Relaxed structures from a DFT study of these cases:
- an O vacancy with added H near the interface of monoclinic HfO2(001) on amorphous SiO2
- an O vacancy near the interface of monoclinic HfO2(001) on amorphous SiO2

They can include metastable forms and reference structures, such as a clean host or a free molecule. Learned potentials proposed many of the starting structures, and made any amorphous part.

A periodic cell (HHf50O177Si39, charge +1), relaxed in r2SCAN:
267
Lattice="11.4649 0 0 0.1224 11.5557 0 0 0 26.6217" pbc="T T T"
O 10.486 1.816 0.107
O 0.522 4.069 0.061
O 2.871 8.638 0.079
O 7.93 8.823 0.115
O 3.446 11.313 0.101
O 1.177 6.72 0.219
O 6.135 4.159 0.316
O 2.773 2.288 0.521
O 9.632 5.289 0.543
O 0.582 9.296 0.512
O 7.45 0.245 0.625
Hf 5.677 11.394 0.669
O 5.462 7.007 0.757
Hf 3.549 6.779 0.931
Hf 9.987 9.01 0.974
Hf 0.772 2.23 1.226
Hf 7.744 4.493 1.251
Hf 9.117 0.785 1.406
Hf 4.708 3.188 1.388
Hf 2.394 10.089 1.547
Hf 0.122 5.58 1.588
Hf 6.816 7.994 1.686
O 1.179 0.307 1.784
O 8.297 2.688 1.821
O 3.594 4.905 1.759
O 5.84 9.731 1.897
O 10.623 7.352 2.018
O 5.461 1.449 2.376
O 10.121 10.691 2.407
O 7.739 6.167 2.482
O 0.902 3.772 2.554
O 3.276 8.352 2.568
O 8.605 8.674 2.736
O 10.806 1.75 2.753
O 6.286 4.028 2.839
O 1.649 6.272 2.849
O 3.834 10.965 2.795
O 3.53 2.858 3.24
O 10.314 5.117 3.249
O 8.133 0.561 3.297
O 1.234 9.735 3.283
O 5.878 7.586 3.509
Hf 0.205 0.002 3.659
Hf 7.134 2.297 3.689
Hf 2.611 4.625 3.701
Hf 9.486 6.973 3.718
Hf 4.823 9.355 3.751
Hf 3.964 1.057 4.029
Hf 1.759 7.936 4.134
Hf 8.659 10.306 4.103
Hf 10.849 3.357 4.161
Hf 6.31 5.696 4.182
O 1.924 0.799 4.42
O 8.844 3.041 4.529
O 4.31 5.405 4.489
O 6.643 10.043 4.47
O 11.214 7.566 4.587
O 5.856 1.321 5.051
O 1.297 3.646 5.116
O 8.213 5.935 5.147
O 10.538 10.554 5.064
O 3.634 8.257 5.17
O 11.138 1.476 5.361
O 6.591 3.791 5.404
O 2.05 6.087 5.439
O 8.932 8.396 5.391
O 4.359 10.732 5.363
O 3.587 2.056 5.918
O 1.353 8.978 5.947
O 8.273 11.311 5.95
O 10.488 4.396 5.979
O 5.949 6.603 6.075
Hf 1.585 1.751 6.289
Hf 6.27 10.976 6.301
Hf 8.471 4.069 6.357
Hf 3.918 6.378 6.381
Hf 10.836 8.638 6.35
Hf 9.892 0.431 6.723
Hf 5.312 2.756 6.716
Hf 3.094 9.672 6.749
Hf 0.761 5.076 6.794
Hf 7.691 7.36 6.803
O 4.356 4.545 7.146
O 6.701 9.134 7.116
O 2.114 11.459 7.056
O 8.968 2.257 7.163
O 11.302 6.869 7.262
O 6.213 1.068 7.68
O 1.643 3.371 7.734
O 10.872 10.296 7.67
O 8.572 5.662 7.824
O 3.992 7.979 7.782
O 4.772 10.545 7.945
O 0.088 1.32 7.985
O 7.004 3.647 8.016
O 9.34 8.216 8.047
O 2.439 5.937 8.063
O 2.007 9.331 8.55
O 8.831 0.115 8.559
O 4.269 2.446 8.552
O 11.131 4.715 8.652
O 6.661 7.053 8.717
Hf 7.906 1.897 8.922
Hf 5.659 8.831 8.95
Hf 1.072 11.141 8.896
Hf 3.328 4.225 8.959
Hf 10.216 6.531 9.072
Hf 4.699 0.616 9.293
Hf 0.157 2.909 9.386
Hf 9.381 9.852 9.376
Hf 7.088 5.217 9.455
Hf 2.482 7.581 9.452
O 2.692 0.296 9.677
O 7.381 9.576 9.743
O 9.638 2.497 9.919
O 5.082 4.909 9.878
O 0.517 7.092 9.938
O 11.262 10.151 10.235
O 6.58 0.863 10.277
O 2.021 3.216 10.33
O 4.414 7.755 10.409
O 8.94 5.424 10.531
O 5.112 10.249 10.524
O 0.446 1.019 10.603
O 7.325 3.32 10.557
O 2.825 5.624 10.659
O 9.665 7.96 10.714
O 4.315 1.641 11.094
O 2.085 8.775 11.172
O 8.967 10.971 11.179
O 11.27 3.955 11.314
Hf 2.315 1.202 11.546
O 6.675 6.153 11.521
Hf 9.233 3.644 11.628
Hf 7.039 10.522 11.602
Hf 4.689 5.942 11.652
Hf 0.094 8.164 11.739
Hf 6.122 2.24 11.812
Hf 3.845 9.45 11.915
Hf 10.765 11.477 11.885
Hf 1.598 4.593 11.971
Hf 8.346 7.095 12.294
O 2.983 11.116 12.342
O 7.493 8.813 12.397
O 5.001 3.883 12.532
O 1.397 6.803 12.671
O 10.971 9.733 12.74
O 9.655 1.66 12.811
O 7.199 0.755 12.885
O 2.515 2.897 12.856
O 10.368 6.719 13.004
O 3.98 7.68 13.014
O 7.685 3.169 13.061
O 5.44 10.541 13.087
O 0.671 0.608 13.218
O 3.25 5.363 13.308
O 4.766 1.622 13.621
Si 3.973 3.117 13.569
Si 2.697 6.862 13.641
Si 8.27 1.761 13.661
O 0.486 4.647 13.79
Si 10.271 5.201 13.794
Si 5.022 0.072 14.253
O 8.053 6.755 14.27
O 1.597 9.791 14.323
Si 0.816 11.246 14.541
H 0.694 4.148 14.588
O 3.788 3.482 15.091
O 2.336 7.388 15.126
O 10.774 10.951 15.115
O 3.902 11.085 15.087
O 8.196 1.719 15.28
O 6.15 0.253 15.378
O 9.042 8.925 15.377
O 10.227 5.021 15.453
Si 1.647 8.783 15.609
Si 8.244 7.527 15.675
O 1.493 0.39 15.785
Si 10.327 9.658 16.008
O 0.115 8.609 16.068
Si 6.877 1.408 16.232
O 5.971 2.76 16.388
O 6.819 7.815 16.362
Si 2.916 11.14 16.352
Si 4.581 3.602 16.49
O 4.753 5.188 16.712
O 2.504 9.602 16.728
O 9.053 6.742 16.863
Si 10.201 5.614 16.972
O 0.173 6.266 17.353
O 9.991 10.134 17.495
O 3.446 0.368 17.589
O 3.545 3.021 17.571
O 4.612 7.722 17.605
O 7.173 0.808 17.697
Si 6.137 8.296 17.737
O 6.385 9.883 17.818
Si 4.204 6.173 17.889
O 2.624 6.035 18.097
O 9.939 4.541 18.194
Si 3.074 1.731 18.405
O 1.488 1.746 18.661
Si 1.135 6.263 18.656
Si 7 11.096 18.7
Si 9.984 10.549 19.048
O 6.689 7.663 19.142
O 10.763 0.316 19.23
O 4.986 5.654 19.203
O 8.416 10.762 19.426
O 1.079 7.64 19.485
O 0.63 5.062 19.616
Si 10.671 4.283 19.658
Si 0.354 1.402 19.774
O 3.926 1.762 19.757
O 5.858 11.373 19.802
O 10.953 2.738 19.995
Si 6.154 6.409 20.021
O 10.654 9.397 19.967
O 7.383 5.418 20.3
O 1.788 9.986 20.404
Si 0.632 8.834 20.458
Si 4.771 0.754 20.689
O 9.791 4.82 20.908
O 1.126 0.873 21.115
O 5.806 1.641 21.545
Si 8.322 4.969 21.539
O 5.466 6.788 21.45
Si 2.153 11.124 21.52
O 3.752 11.464 21.508
O 5.216 4.155 21.962
O 0.503 8.379 22.018
O 7.738 3.543 22.117
Si 6.235 2.956 22.363
Si 5.031 5.665 22.537
O 8.292 6.14 22.686
O 1.675 10.518 22.967
O 3.54 5.796 23.086
Si 0.706 9.249 23.374
O 5.993 5.798 23.834
O 6.06 2.467 23.908
O 10.745 9.752 23.929
Si 7.388 6.566 23.984
O 10.143 0.659 24.322
O 7.114 8.132 24.255
O 11.233 2.96 24.422
O 1.702 4.666 24.369
O 8.267 10.391 24.499
O 3.53 1.416 24.594
Si 3.216 5.161 24.55
O 1.306 8.352 24.582
O 10.7 5.479 24.766
Si 9.803 10.727 24.79
Si 4.807 2.42 24.905
O 4.134 3.877 24.945
Si 0.325 4.337 25.068
Si 11.088 1.582 25.206
O 8.132 5.992 25.313
Si 7.266 9.384 25.291
O 1.124 1.048 25.678
O 3.452 6.22 25.693
O 5.935 10.173 25.72
Si 9.673 6.192 25.783
Si 2.756 1.082 25.982
O 10.13 7.702 26.016
Si 1.37 8.199 26.185
O 5.214 1.82 26.379
O 9.97 10.739 26.413

A periodic cell (HHf50O177Si39, charge +3), relaxed in r2SCAN:
267
Lattice="11.4649 0 0 0.1224 11.5557 0 0 0 26.6217" pbc="T T T"
O 0.514 4.06 0.012
O 2.881 8.623 0.047
O 10.471 1.82 0.052
O 7.939 8.864 0.107
O 3.43 11.296 0.066
O 1.181 6.707 0.19
O 6.086 4.142 0.258
O 2.759 2.269 0.479
O 0.59 9.286 0.464
O 7.441 0.26 0.585
O 9.661 5.267 0.563
Hf 5.669 11.401 0.628
O 5.488 6.995 0.715
Hf 3.574 6.773 0.876
Hf 9.997 9.013 0.93
Hf 0.761 2.229 1.163
Hf 7.71 4.508 1.165
Hf 9.112 0.792 1.345
Hf 4.681 3.178 1.331
Hf 0.133 5.573 1.544
Hf 2.394 10.084 1.496
Hf 6.831 7.997 1.643
O 1.169 0.299 1.74
O 3.584 4.904 1.724
O 8.28 2.704 1.765
O 5.846 9.73 1.866
O 10.637 7.356 1.985
O 5.464 1.458 2.346
O 7.75 6.166 2.434
O 10.12 10.699 2.369
O 0.909 3.766 2.507
O 3.284 8.354 2.535
O 10.802 1.754 2.705
O 8.614 8.674 2.709
O 6.283 4.044 2.781
O 1.651 6.275 2.823
O 3.838 10.966 2.754
O 3.526 2.852 3.2
O 10.344 5.127 3.243
O 1.235 9.733 3.244
O 8.13 0.565 3.25
O 5.884 7.584 3.468
Hf 7.135 2.304 3.614
Hf 2.62 4.626 3.64
Hf 0.329 11.553 3.593
Hf 9.503 6.973 3.666
Hf 4.831 9.352 3.695
Hf 3.974 1.055 3.971
Hf 8.666 10.313 4.045
Hf 10.858 3.354 4.098
Hf 6.326 5.696 4.115
Hf 1.766 7.937 4.078
O 1.93 0.795 4.378
O 4.322 5.405 4.449
O 6.654 10.032 4.445
O 8.852 3.037 4.483
O 11.223 7.586 4.548
O 5.865 1.316 5.015
O 10.54 10.552 5.024
O 1.304 3.64 5.074
O 8.221 5.931 5.097
O 3.643 8.25 5.134
O 11.142 1.473 5.316
O 4.368 10.729 5.327
O 6.593 3.787 5.351
O 2.057 6.079 5.399
O 8.944 8.396 5.37
O 3.594 2.059 5.871
O 1.367 8.981 5.916
O 8.28 11.328 5.907
O 10.502 4.369 5.956
O 5.966 6.616 6.029
Hf 1.598 1.754 6.211
Hf 6.284 10.979 6.246
Hf 8.485 4.066 6.28
Hf 3.94 6.375 6.304
Hf 10.851 8.645 6.294
Hf 9.896 0.445 6.648
Hf 5.326 2.742 6.646
Hf 0.778 5.065 6.719
Hf 7.707 7.358 6.741
Hf 3.114 9.673 6.686
O 2.125 11.465 7.018
O 8.977 2.264 7.145
O 4.373 4.538 7.103
O 6.745 9.153 7.112
O 11.281 6.838 7.184
O 10.87 10.322 7.628
O 6.227 1.072 7.654
O 1.652 3.368 7.694
O 4.019 7.98 7.741
O 8.579 5.661 7.754
O 0.092 1.331 7.946
O 4.787 10.543 7.924
O 6.998 3.641 7.964
O 2.459 5.937 8.002
O 9.365 8.22 8.054
O 8.82 0.126 8.518
O 4.268 2.431 8.507
O 2.033 9.337 8.502
O 11.166 4.708 8.663
O 6.659 7.041 8.666
Hf 1.102 11.14 8.815
Hf 7.89 1.907 8.873
Hf 3.329 4.202 8.867
Hf 5.687 8.828 8.901
Hf 10.252 6.511 8.989
Hf 4.709 0.611 9.255
Hf 0.143 2.871 9.324
Hf 7.07 5.199 9.343
Hf 2.542 7.572 9.339
Hf 9.376 9.905 9.292
O 2.697 0.288 9.65
O 5.061 4.907 9.84
O 0.548 7.184 9.802
O 7.431 9.494 9.769
O 9.634 2.53 9.912
O 11.283 10.106 10.18
O 6.585 0.852 10.259
O 1.984 3.217 10.294
O 8.892 5.44 10.412
O 4.44 7.729 10.38
O 7.308 3.327 10.528
O 5.169 10.225 10.511
O 0.438 1.009 10.559
O 2.79 5.623 10.607
O 9.742 7.84 10.796
O 4.301 1.638 11.063
O 2.165 8.788 11.096
O 8.985 10.962 11.133
Hf 2.318 1.162 11.524
O 11.237 3.972 11.485
O 6.65 6.189 11.477
Hf 0.225 8.422 11.504
Hf 9.184 3.668 11.596
Hf 4.661 5.918 11.591
Hf 7.084 10.461 11.606
Hf 6.109 2.215 11.784
Hf 10.627 0.009 11.866
Hf 1.627 4.541 11.865
Hf 3.922 9.436 11.908
Hf 8.362 7.026 12.065
O 2.999 11.069 12.297
O 7.543 8.732 12.44
O 4.956 3.893 12.506
O 1.204 6.769 12.646
O 10.991 9.808 12.668
O 9.647 1.682 12.807
O 2.495 2.872 12.833
O 7.206 0.71 12.858
O 7.654 3.127 13.036
O 9.251 5.222 13.027
O 3.876 7.619 12.966
O 5.462 10.502 13.085
O 0.709 0.612 13.174
O 3.066 5.325 13.271
O 4.78 1.608 13.58
Si 3.959 3.091 13.558
Si 2.578 6.842 13.595
H 11.484 6.9 13.643
Si 8.248 1.73 13.653
O 10.575 7.147 13.932
Si 5.037 0.06 14.241
O 1.555 9.762 14.29
Si 9.647 5.897 14.446
Si 0.819 11.242 14.502
O 8.282 6.755 14.727
O 10.751 10.982 15.021
O 3.881 11.117 15.034
O 3.811 3.492 15.068
O 2.186 7.354 15.071
O 8.181 1.71 15.265
O 6.156 0.232 15.369
Si 1.615 8.791 15.611
O 10.21 5.047 15.692
O 1.475 0.337 15.778
O 8.99 9.106 15.775
Si 8.336 7.673 16.114
Si 10.385 9.848 16.139
Si 6.871 1.389 16.239
O 0.113 8.73 16.188
Si 2.927 11.122 16.333
O 5.952 2.728 16.385
Si 4.558 3.571 16.503
O 6.841 7.739 16.612
O 2.583 9.558 16.662
O 4.752 5.151 16.755
O 9.239 6.864 17.192
Si 10.326 5.656 17.253
O 0.341 6.248 17.471
O 10.274 10.567 17.549
O 3.444 0.333 17.578
O 3.508 2.963 17.552
O 7.194 0.798 17.696
O 4.601 7.694 17.732
O 6.349 9.913 17.839
Si 6.085 8.334 17.916
Si 4.301 6.11 17.994
O 2.749 5.918 18.308
Si 3.08 1.679 18.432
O 10.052 4.605 18.455
Si 7.035 11.098 18.721
O 1.507 1.661 18.765
Si 1.282 6.316 18.807
Si 10.07 10.681 19.146
O 5.218 5.608 19.218
O 6.677 7.789 19.325
O 8.464 10.721 19.39
O 1.281 7.777 19.463
O 10.717 0.45 19.623
O 3.989 1.719 19.744
Si 10.803 4.386 19.925
O 0.702 5.253 19.868
O 10.753 9.423 19.898
O 5.931 11.359 19.854
Si 0.447 1.466 19.99
Si 6.251 6.447 20.132
O 11.172 2.865 20.224
O 7.541 5.546 20.426
Si 0.738 8.928 20.444
O 1.848 10.121 20.442
Si 4.846 0.761 20.72
O 9.894 4.874 21.16
O 1.274 0.971 21.302
O 5.899 1.674 21.522
O 5.477 6.79 21.517
Si 2.259 11.178 21.625
O 3.862 11.488 21.593
Si 8.391 5.017 21.698
O 5.252 4.16 21.952
O 0.57 8.43 21.983
O 7.777 3.579 22.191
Si 6.276 2.975 22.377
Si 5.028 5.644 22.567
O 8.309 6.144 22.875
O 1.766 10.509 23.036
O 3.519 5.767 23.055
Si 0.757 9.252 23.368
O 6.047 2.473 23.909
O 5.951 5.75 23.899
O 10.792 9.754 23.917
Si 7.324 6.535 24.111
O 10.124 0.652 24.273
O 1.636 4.734 24.325
O 7.048 8.101 24.325
O 11.235 2.947 24.364
Si 3.17 5.147 24.515
O 8.283 10.347 24.45
O 3.516 1.376 24.55
O 1.317 8.301 24.552
O 10.603 5.434 24.746
Si 9.812 10.715 24.748
Si 4.772 2.402 24.868
O 4.05 3.837 24.914
Si 0.28 4.335 25.022
Si 11.075 1.574 25.15
Si 7.263 9.396 25.279
O 8.047 5.972 25.477
O 1.105 1.038 25.645
O 3.455 6.198 25.659
O 5.935 10.198 25.689
Si 9.64 6.169 25.803
Si 2.738 1.059 25.937
O 10.102 7.681 25.997
Si 1.382 8.18 26.151
O 5.181 1.801 26.346
O 9.97 10.743 26.376

A periodic cell (HHf50O177Si39, charge +3), relaxed in r2SCAN:
267
Lattice="11.4649 0 0 0.1224 11.5557 0 0 0 26.6217" pbc="T T T"
O 0.521 4.055 0.022
O 10.473 1.816 0.064
O 2.887 8.618 0.063
O 7.936 8.837 0.096
O 3.431 11.292 0.067
O 1.187 6.704 0.199
O 6.105 4.133 0.277
O 2.769 2.265 0.487
O 9.654 5.266 0.547
O 0.591 9.28 0.479
O 7.444 0.24 0.598
Hf 5.672 11.381 0.618
O 5.482 6.976 0.723
Hf 3.567 6.76 0.885
Hf 9.994 9.002 0.931
Hf 0.766 2.219 1.172
Hf 7.725 4.491 1.188
Hf 4.687 3.166 1.338
Hf 9.115 0.781 1.355
Hf 0.127 5.563 1.549
Hf 2.393 10.077 1.507
Hf 6.822 7.986 1.64
O 1.166 0.289 1.747
O 3.586 4.891 1.735
O 8.285 2.688 1.787
O 5.83 9.712 1.862
O 10.63 7.343 1.989
O 5.462 1.444 2.353
O 7.743 6.156 2.441
O 10.117 10.687 2.377
O 0.901 3.756 2.516
O 3.273 8.336 2.548
O 10.798 1.743 2.709
O 8.605 8.667 2.698
O 6.284 4.027 2.802
O 1.64 6.256 2.837
O 3.833 10.952 2.76
O 3.519 2.835 3.202
O 10.319 5.104 3.231
O 8.129 0.553 3.263
O 1.228 9.719 3.255
O 5.881 7.571 3.477
Hf 7.129 2.285 3.632
Hf 0.314 11.538 3.597
Hf 2.612 4.606 3.651
Hf 9.483 6.956 3.661
Hf 4.818 9.334 3.703
Hf 3.972 1.04 3.973
Hf 8.649 10.294 4.048
Hf 10.846 3.341 4.107
Hf 6.306 5.682 4.128
Hf 1.753 7.921 4.089
O 1.924 0.778 4.375
O 6.636 10.036 4.439
O 8.841 3.013 4.512
O 4.307 5.382 4.469
O 11.207 7.553 4.556
O 5.854 1.302 5.028
O 10.523 10.53 5.03
O 1.29 3.622 5.082
O 8.204 5.915 5.105
O 3.629 8.23 5.143
O 11.127 1.45 5.31
O 8.915 8.381 5.341
O 4.347 10.708 5.33
O 6.58 3.773 5.381
O 2.045 6.062 5.422
O 3.587 2.042 5.876
O 1.347 8.959 5.925
O 8.26 11.307 5.927
O 10.489 4.373 5.957
O 5.941 6.584 6.044
Hf 1.595 1.716 6.201
Hf 8.471 4.058 6.301
Hf 3.92 6.359 6.332
Hf 10.823 8.631 6.282
Hf 6.258 10.969 6.251
Hf 9.875 0.426 6.654
Hf 5.308 2.733 6.671
Hf 0.768 5.049 6.733
Hf 7.683 7.353 6.734
Hf 3.093 9.647 6.695
O 2.104 11.428 7.018
O 4.34 4.525 7.142
O 6.682 9.122 7.08
O 9.002 2.274 7.194
O 11.301 6.84 7.211
O 10.847 10.297 7.629
O 6.218 1.067 7.673
O 1.636 3.336 7.697
O 8.556 5.654 7.763
O 3.978 7.956 7.757
O 0.081 1.286 7.9
O 4.755 10.538 7.916
O 6.993 3.622 8
O 9.338 8.21 7.98
O 2.421 5.909 8.056
O 4.222 2.415 8.514
O 2.005 9.305 8.537
O 8.847 0.144 8.551
O 11.127 4.682 8.661
O 6.646 7.039 8.679
Hf 1.064 11.095 8.831
Hf 7.894 1.895 8.904
Hf 3.297 4.187 8.904
Hf 5.64 8.814 8.896
Hf 10.229 6.506 8.964
Hf 0.097 2.808 9.223
Hf 4.668 0.594 9.254
Hf 9.369 9.854 9.293
Hf 7.05 5.205 9.368
Hf 2.473 7.554 9.408
O 2.649 0.294 9.64
O 7.377 9.543 9.695
O 5.049 4.888 9.844
O 0.5 7.088 9.916
O 9.653 2.608 10.009
O 11.251 10.106 10.198
O 6.541 0.842 10.262
O 1.771 3.269 10.369
O 8.903 5.449 10.442
O 4.396 7.721 10.394
O 0.385 1.008 10.517
O 5.099 10.214 10.494
O 7.273 3.309 10.58
O 9.651 7.963 10.611
O 2.827 5.581 10.652
O 4.234 1.653 11.048
O 8.937 10.943 11.125
O 2.08 8.715 11.184
O 6.654 6.129 11.45
Hf 2.254 1.168 11.515
Hf 4.7 5.913 11.62
Hf 7.027 10.446 11.564
Hf 9.004 3.651 11.709
Hf 0.118 8.251 11.675
Hf 6.043 2.152 11.804
Hf 10.712 11.508 11.82
O 11.124 4.415 11.896
Hf 3.856 9.416 11.906
Hf 1.708 4.617 11.984
Hf 8.405 7.072 11.969
H 10.841 5.312 12.179
O 7.457 8.704 12.344
O 2.965 11.08 12.275
O 4.94 3.841 12.522
O 1.305 6.681 12.693
O 10.948 9.793 12.686
O 9.583 1.703 12.778
O 7.176 0.627 12.865
O 2.484 2.871 12.855
O 10.336 7.024 13.017
O 3.923 7.617 12.994
O 0.674 0.641 13.109
O 7.52 3.027 13.091
O 5.428 10.464 13.061
O 8.912 5.124 13.173
O 3.171 5.318 13.352
O 4.733 1.538 13.58
Si 3.95 3.042 13.582
Si 2.635 6.839 13.647
Si 8.201 1.65 13.663
Si 9.69 6.082 14.235
Si 5.138 11.546 14.245
O 1.548 9.803 14.261
Si 0.835 11.299 14.455
O 8.477 7.049 14.709
O 3.902 10.949 15.044
O 10.776 11.08 15.02
O 3.792 3.403 15.099
O 2.228 7.405 15.096
O 8.184 1.629 15.274
O 6.121 0.212 15.378
O 10.471 5.442 15.496
Si 1.554 8.813 15.569
O 1.552 0.429 15.672
O 8.927 9.334 15.943
O 11.459 8.702 15.985
Si 10.406 9.955 16.142
Si 6.861 1.355 16.247
Si 8.404 7.816 16.152
Si 2.91 11.119 16.304
O 5.971 2.712 16.385
Si 4.572 3.545 16.51
O 6.893 7.738 16.613
O 4.754 5.136 16.697
O 2.405 9.613 16.696
Si 10.469 5.852 17.14
O 9.321 6.994 17.203
O 3.489 0.33 17.514
O 0.451 6.466 17.47
O 3.547 2.964 17.597
O 10.539 10.633 17.573
O 7.191 0.783 17.709
O 4.618 7.688 17.668
O 6.342 9.914 17.828
Si 4.331 6.102 17.939
Si 6.096 8.332 17.891
O 10.197 4.695 18.259
O 2.795 5.907 18.306
Si 3.133 1.639 18.423
Si 7.077 11.062 18.718
O 1.563 1.575 18.761
Si 1.365 6.403 18.818
O 5.26 5.595 19.149
Si 10.168 10.687 19.148
O 6.66 7.805 19.318
O 8.547 10.666 19.286
O 1.454 7.837 19.522
O 10.741 0.46 19.724
O 4.069 1.643 19.714
Si 10.843 4.437 19.782
O 0.714 5.344 19.837
O 10.835 9.413 19.891
O 6.026 11.3 19.911
Si 0.493 1.488 19.988
O 11.242 2.918 20.066
Si 6.247 6.446 20.097
O 7.532 5.545 20.389
Si 0.826 8.973 20.468
O 1.888 10.207 20.473
Si 4.918 0.726 20.732
O 9.884 4.857 21.009
O 1.326 1.058 21.328
O 5.964 1.668 21.508
O 5.447 6.768 21.471
Si 8.416 5.017 21.632
O 3.911 11.518 21.638
Si 2.297 11.252 21.663
O 5.262 4.137 21.935
O 0.639 8.475 22.002
O 7.802 3.593 22.172
Si 6.308 2.974 22.367
Si 5.039 5.626 22.54
O 8.36 6.152 22.809
O 3.541 5.747 23.061
O 1.784 10.576 23.068
Si 0.793 9.297 23.388
O 5.998 5.746 23.843
O 6.066 2.466 23.898
O 10.814 9.77 23.926
Si 7.37 6.537 24.048
O 10.121 0.659 24.287
O 1.672 4.689 24.336
O 7.076 8.1 24.283
O 11.229 2.952 24.375
Si 3.198 5.134 24.523
O 8.295 10.342 24.453
O 3.527 1.384 24.555
O 1.345 8.333 24.566
O 10.652 5.451 24.746
Si 9.821 10.717 24.756
Si 4.797 2.396 24.869
O 4.096 3.84 24.934
Si 0.303 4.329 25.029
Si 11.076 1.579 25.16
Si 7.273 9.378 25.263
O 8.082 5.973 25.412
O 1.11 1.047 25.652
O 3.459 6.196 25.662
O 5.944 10.179 25.679
Si 9.658 6.17 25.787
Si 2.746 1.06 25.939
O 10.119 7.681 25.996
Si 1.388 8.18 26.162
O 5.2 1.79 26.347
O 9.972 10.738 26.385
